Q: What does HSE06 ΔSCF on r2SCAN geometries give for a Ga atom (with a share of the trapped electrons; neighbours O at 1.93, 1.94 and 2.00 Å; nearest metal Ga at 2.41 Å; 2.58 Å from the defect) at interstitial H (charge -1; as a hydroxyl; nearest metals Ga at 2.3 Å, Ga at 2.5 Å, Ga at 2.6 Å, Ga at 2.7 Å and Ga at 2.9 Å) in amorphous oxide of In and Ga in the atomic ratio 1:5 (remark: not checked against measurements; a learned potential made the glass; metals trap two of the electrons, and in HSE06 such forms are almost never as stable as charge +1; includes a lasting rearrangement of the glass; without the cell's charged background, about 0.2 eV higher per unit of positive charge)?
A: The Ga 2p core-level shift (CLS) from the mean Ga binding energy in the pristine film is -0.47 eV.

Q: What does PBEsol ΔSCF on HSE06 geometries give for a Si atom (bonded to 4 N at 1.68 to 1.85 Å; 2.4 Å from the defect's centre; 1.6 Å into the amorphous Si3N4 from the interface at the N face (000-1) of Al0.25Ga0.75N) at an N vacancy (charge +3; 0.8 Å into the Al0.25Ga0.75N from the interface at the N face (000-1) of Al0.25Ga0.75N) in a stack of Si₃N₄/Al₀.₂₅Ga₀.₇₅N stack with interfaces on the polar Al₀.₂₅Ga₀.₇₅N faces (remark: atoms' shifts narrowly missed their lab check; one small model of the interface; a final state kept from drawing electrons into an empty level; the frozen core made Si's shifts 12% too large in test molecules)?
A: The Si 2p core-level shift with respect to the mean binding energy in the interior of a-Si₃N₄ without the defect is 1.50 eV, the Si 2p core-level shift in the initial-state approximation, relative to the average for atoms inside the amorphous Si₃N₄ in the absence of the defect is 1.62 eV and the ΔBE(Si 2p), final-state component, w.r.t. avg. BE inside defect-free a-Si₃N₄ is -0.12 eV.

Task: estimate the HSE06-D3(BJ)//r2SCAN+rVV10 with a ωB97M-V cluster correction result for the reaction GeH3SiH3(g) → GeH2SiH3* + H* (dissociative adsorption) at the two atoms of one dimer (bare Ge and bare Ge) on otherwise H-covered Ge(001)-2×1 (2.56 nm² cell) (remark: r2SCAN+rVV10 missed its lab check on barriers).
Answer: activation energy from the adsorbed state 0.76 eV, transition state energy with respect to the isolated reactants 0.10 eV, activation energy for the back reaction 2.26 eV and energetic span of the reaction path (largest rise from any state to a later one) 0.76 eV

Q: What does transition-state theory on r2SCAN+rVV10 give for Ir/Ir(111), single adatom at a B-type step with alternating Ir and Sn edge atoms (remark: this method missed its lab check on barriers; the search for paths was incomplete; the adatom is metastable, as it's lower once it enters or rearranges the surface; a saddle lies slightly off the traced path; the added element's arrangement is assumed; the prefactor is assumed, and may be tenfold off)?
A: The step-edge exchange rate per path for adatom descent at 25 °C is 2.4e+06 s⁻¹, the step-edge exchange rate per path for adatom descent at 100 °C is 3.7e+07 s⁻¹, the step-edge exchange rate per path for adatom descent at 250 °C is 8.7e+08 s⁻¹ and the step-edge exchange rate per path for adatom descent at 400 °C is 5e+09 s⁻¹.

Task: estimate the optB88-vdW//rev-vdW-DF2 result for atomic H adsorbed on Co/Si-terminated CoSi(100) precovered with 0.6 iPr-dad per nm² (1.56 nm² cell, iPr-dad: 1,4-diisopropyl-1,4-diazabutadiene) (remark: the same calculation in rev-vdW-DF2 missed its lab check on clean surfaces; the clean surface's cell may differ in width).
Answer: E_ads − E_ads(clean surface), positive if weaker -0.17 eV

Task: estimate the rev-vdW-DF2//r2SCAN+rVV10 result for the etch step (*O)SiF3 + HF(g) → *OH + SiF4(g) (HF breaking the last Si-O back bond, with a neighbouring group of the surface as the proton's relay; once the site has reacted with 2 HF) on a-SiO₂ (1.4 free OH nm⁻²) (scission of the 1.59 Å bond at the Si with starting bonds Si-F 1.56, 1.57, 1.58 Å and Si-O 1.59 Å, in-plane cell area 1.45 nm²) (remark: not checked against measurements; one patch of a glass that a learned potential made; one site of one small amorphous model; the surface is metastable, as it has a lower form).
Answer: adsorption energy E_ads before reaction (negative = exothermic) -0.42 eV, ΔE_rxn with reactants and products at infinite separation 0.04 eV, energy of reaction from infinitely separated reactants to surface-bound products prior to desorption -0.41 eV and E_des of the gaseous product 0.44 eV

Q: What does PBE0-D3(BJ)//ωB97X-D3(BJ) give for the gas-phase dissociative ionization e⁻ + La(OH)(OEt)2 → La(OEt)2 + OH⁺ + 2 e⁻ (remark: not checked against measurements)?
A: The thermochemical threshold at 0 K is 17.90 eV.

Q: What does r2SCAN meta-GGA give for a freestanding 0.44-nm-thick (110)-oriented thin film of Ru-Al compound Ru₂Al₃ (space group I4/mmm) (conduction along [11̄0] at 300 K, 2 atomic planes thick) (remark: not checked against measurements; magnetic here, unlike the bulk, perhaps spuriously; functionals differ widely on its moments)?
A: The Sharvin conductance per unit width is 5.08 G₀/nm, the Sharvin conductance per unit area is 0.904 ×10¹⁵ S/m², the bulk-normalized ballistic conductance per area is 1.76, the σ/σ_bulk in the constant relaxation time approximation with τ = τ_bulk is 1.21 and the percentage of ballistic conductance carried by majority-spin electrons is 46 %.

Q: What does LAK with a full core hole on r2SCAN geometries give for an O atom (neighbours Ga at 1.80 Å (which has 4 O), Zn at 1.88 Å (4 O), Zn at 1.95 Å (5 O)) in low-density amorphous structure of InGaZnO₄ at 5.53 grams per cubic centimetre (pristine structure from quench run 5, 1 eV line broadening, absolute energy scale set by the measured peak of ZnO) (remark: not checked against measurements; a learned potential made the glass)?
A: The peak absorption cross section at the oxygen K edge (1st peak out of 3) is 1.16 Mb, the O K-edge XAS peak cross-section (peak 2 of 3) is 0.73 Mb and the O K-edge absorption cross section at the 3rd of 3 peaks is 0.45 Mb.

Q: What does r2SCAN meta-GGA give for a Si vacancy near the interface of SiO2 on Si0.5Ge0.5(001) strained to Si (0.6 Å into the amorphous SiO2 from interface 1, at a site bonded to 1 Ge + 2 O + 1 Si) (remark: one site in one model; its rebonding leaves an atom further out short of a bond; not converged with the cell's size; the same calculation in HSE06 missed its lab check)?
A: The thermodynamic charge transition level ε(-1/-2) referenced to the Si₀.₅Ge₀.₅ valence band maximum is 0.40 eV.

Task: estimate the DFT (PBEsol) result for the band of the symmetric Rh-C stretch of CH3 bonded to two Rh (one mode per cell) at the reacting site after the step AlMe3 → AlMe2* + Me* on bare Rh(111) surface (lateral cell size 1.0 nm²) (remark: the product may have lower forms).
Answer: average interatomic distance in the bonds that stretch 2.119 Å

Q: What does RPBE//rev-vdW-DF2 give for the reaction Ru(CH2CHCHCH2)(PhEt)* → Ru(CH2CHCCH2)(PhEt)* + H* on Ru(10-15) precovered with 5.9 CO per nm² (1.69 nm² cell, PhEt: ethylbenzene) (remark: any barrier to entering the layer is left out)?
A: The transition-state energy referenced to the vapor-phase reactant is 0.85 eV.

Task: estimate the HSE06 hybrid DFT result for a Si vacancy defect near the (001) Si/Al₂O₃ interface (4.6 Å into the silicon beneath its Al₂O₃-covered top (001) surface (interface 1), position bonded to 4 Si) (remark: one site in one model; the defect moves or rebonds away from this site).
Answer: net spin moment of the cell at charge -2 0.00 Bohr magnetons and shortest Si–Si internuclear distance across the vacancy with defect charge q = -2 2.36 Å

Q: What does HSE06 on r2SCAN geometries give for a Ga atom (bonded to 4 O; to 5 O without the defect; 2.10 Å from the defect) at an O vacancy (charge +2; the missing O was bonded to 2 In and 2 Ga; nearest metals Ga at 2.0 Å, Ga at 2.1 Å, In at 2.6 Å, In at 2.7 Å and In at 3.6 Å) in amorphous oxide of In and Ga in the atomic ratio 3:1 (remark: such values missed their lab check; a learned potential made the glass)?
A: The ⁷¹Ga quadrupolar coupling constant C_Q is -15.3 MHz.

Task: estimate the r2SCAN meta-GGA result for an In atom (bonded to 5 O; 2.76 Å from the defect) at interstitial H (charge -1; as H on metal; nearest metals In at 1.8 Å, Zn at 2.2 Å, In at 2.8 Å, In at 3.2 Å and In at 3.2 Å) in amorphous oxide with a metal composition of In:Ga:Zn = 10:1:1 (remark: not checked against measurements; a learned potential made the glass; usually not the lowest form at this charge; includes a lasting rearrangement of the glass; without the cell's charged background, about 0.2 eV higher per unit of positive charge; with the core hole its sign may differ).
Answer: ΔEB(In 1s, initial state) with respect to the pristine-film In average 0.19 eV and defect-induced initial-state shift in the In 1s binding energy of the same atom 0.01 eV

Q: What does r2SCAN molecular dynamics give for one impact of a neutral 5 eV H atom on WS₂ monolayer (normal incidence, on a line 0.49 Å from S at the top and 1.42 Å from W 1.6 Å below the top, slab at 0 K, depth measured down from the highest host atom, negative above it) (remark: one trajectory, not a mean)?
A: The depth of the incident particle at 11.3 fs is -1.01 Å, the depth of the incident particle at 13.4 fs is -1.21 Å, the depth of the incident particle at 17.6 fs is -1.60 Å, the depth of the incident particle at 21.8 fs is -1.96 Å, the depth of the incident particle at 28 fs is -2.48 Å and the depth of the incident particle at 32.2 fs is -2.83 Å.